According to BLYP, Al6Ga2Mn in P-62m, hexagonal (+2% strain along [0001], no Poisson relaxation) (remark: doubtful) has a density of states within about 0.2 eV of the Fermi level of 0.348 states/eV per atom. At the LAK level, C49 ZrSi2 (+2% (010) biaxial strain) shows a density of states within about 0.2 eV of the Fermi level of 0.224 states/eV per atom. At the optB88-vdW level, Rh3Pb2S2 in R-3m (+0.8% biaxial strain in the (0001) plane) shows a density of states within about 0.2 eV of the Fermi level of 0.548 states/eV per atom, an energy relative to the unstrained cell of 1.710 meV/atom and a mean in-plane stress, positive in tension of 1.248 GPa. According to optB88-vdW, IrTi2Si2 in P4/mbm, tetragonal has a density of states within about 0.2 eV of the Fermi level of 0.546 states/eV per atom. At the r²SCAN level, ordered Ta0.5Nb0.5S4 in P422, tetragonal shows a density of states within about 0.2 eV of the Fermi level of 0.195 states/eV per atom. According to mBEEF, Ti2Zr4BSb2 in Amm2, orthorhombic has a density of states within about 0.2 eV of the Fermi level of 0.373 states/eV per atom. According to PBEsol+SOC, MoMn in P4/nmm, tetragonal (remark: not the ground state) has a density of states within about 0.2 eV of the Fermi level of 1.110 states/eV per atom, a largest spin moment on one atom of 1.479 μB and a largest orbital moment on one atom, in size of 0.005 μB. According to GGA-PBEsol, SnPbAg2O4 in P-6m2, hexagonal (lattice fixed to that of Na2PbSnO4) has a density of states within about 0.2 eV of the Fermi level of 0.166 states/eV per atom. At the HSE03+SOC level, ordered Sr0.5Ca0.5PdAl2Si in C2, monoclinic (+2.4% (100) biaxial strain) shows a density of states within about 0.2 eV of the Fermi level of 0.239 states/eV per atom. At the GGA-PBEsol level, Cu2HgPbSe2Te2 in C2 (-1% uniaxial strain along [001]) shows a density of states within about 0.2 eV of the Fermi level of 0.269 states/eV per atom, an energy relative to the unstrained cell of 0.248 meV/atom and a uniaxial stress, positive in tension of -0.269 GPa. At the GGA-PBEsol level, Al2FeTa6 in P-62m, hexagonal shows a density of states within about 0.2 eV of the Fermi level of 0.648 states/eV per atom. At the r²SCAN level, Al4Ni2IrRu in Pmm2, orthorhombic (+2.25% (001) biaxial strain) (remark: doubtful: the k-mesh, or the interpolation on it, may be too coarse) shows a density of states within about 0.2 eV of the Fermi level of 0.404 states/eV per atom. According to LDA, Os2Sc in Fd-3m, cubic has a density of states within about 0.2 eV of the Fermi level of 0.973 states/eV per atom. According to HISS, CoFe in Pnma, orthorhombic has a density of states within about 0.2 eV of the Fermi level of 0.250 states/eV per atom, a spin polarisation near the Fermi level of -10.12 % and a largest spin moment on one atom of 3.258 μB. Measurements on Fe0.5Co0.5 (alloy) find an ordered moment of 2.9 μB (for Fe, neutron diffraction). At the r²SCAN level, Ga2Ti5N3 in R-3m, rhombohedral (at p = 2 GPa) shows a density of states within about 0.2 eV of the Fermi level of 0.500 states/eV per atom. According to LDA, Fe3Mn in P2/m, monoclinic has a density of states within about 0.2 eV of the Fermi level of 1.155 states/eV per atom, a mean Fermi velocity of 2.686 10⁵ m/s, a spin polarisation near the Fermi level of 36.74 % and a largest spin moment on one atom of 2.032 μB. According to r2SCAN+D4, BiAu3O6 in Cmmm, orthorhombic has a density of states within about 0.2 eV of the Fermi level of 0.480 states/eV per atom. According to GGA-PBEsol, OsCdF6 in R-3, rhombohedral (remark: doubtful: the average over energy may be far from the value at the Fermi level itself, and can even change the other way) has a density of states within about 0.2 eV of the Fermi level of 0.800 states/eV per atom. At the OFR2 level, Ca2MoO4 in I4/mmm shows a density of states within about 0.2 eV of the Fermi level of 0.366 states/eV per atom. According to TASK, GaAlCuTe4 in P222, orthorhombic has a density of states within about 0.2 eV of the Fermi level of 0.498 states/eV per atom. At the optB88-vdW level, VAu3Te4 in P-42m, tetragonal shows a density of states within about 0.2 eV of the Fermi level of 0.292 states/eV per atom. At the r²SCAN level, Ti5Te4 in I4/m (-3% uniaxial strain along [110], other dimensions held) shows a density of states within about 0.2 eV of the Fermi level of 0.685 states/eV per atom, an energy relative to the unstrained cell of 9.015 meV/atom and a uniaxial stress, positive in tension of -4.335 GPa. At the LDA level, Ir3Cr in Pm-3m, cubic (uniaxial strain ε = -0.75% along [111]) shows a density of states within about 0.2 eV of the Fermi level of 0.730 states/eV per atom, a mean Fermi velocity of 5.649 10⁵ m/s, a spin polarisation near the Fermi level of 33.80 %, a largest spin moment on one atom of 1.313 μB, an energy relative to the unstrained cell of 1.738 meV/atom and a uniaxial stress, positive in tension of -5.518 GPa. According to r²SCAN, ZnPbGe4N2 in P-6m2 has a density of states within about 0.2 eV of the Fermi level of 0.365 states/eV per atom. At the r2SCAN-L level, B2 PtTi in Pm-3m, cubic shows a density of states within about 0.2 eV of the Fermi level of 1.422 states/eV per atom, a mean Fermi velocity of 3.863 10⁵ m/s and an energy relative to the Pmma structure of 139.4 meV/atom. At the GGA-PBEsol level, Cu2SrGeO4 in I-42m, tetragonal shows a density of states within about 0.2 eV of the Fermi level of 0.173 states/eV per atom. According to r²SCAN, Al3Co4Cr in P4/mmm, tetragonal has a density of states within about 0.2 eV of the Fermi level of 0.413 states/eV per atom, a spin polarisation near the Fermi level of 57.37 % and a largest spin moment on one atom of 1.642 μB. At the MS-PBEl level, V4N in Pm-3m (on the lattice of Mn4N) shows a density of states within about 0.2 eV of the Fermi level of 1.048 states/eV per atom. At the GGA-PBEsol level, Ga2NAs in R3m, rhombohedral shows a density of states within about 0.2 eV of the Fermi level of 0.130 states/eV per atom. At the optPBE-vdW level, Cu7Ni2 in Immm, orthorhombic shows a density of states within about 0.2 eV of the Fermi level of 0.644 states/eV per atom. According to WC, CuLa in P63/mmc, hexagonal has a density of states within about 0.2 eV of the Fermi level of 0.943 states/eV per atom. According to N12, La2Ir4GeSi3 in P-4m2 (-2.4% biaxial strain in the (001) plane) (remark: doubtful) has a density of states within about 0.2 eV of the Fermi level of 0.614 states/eV per atom.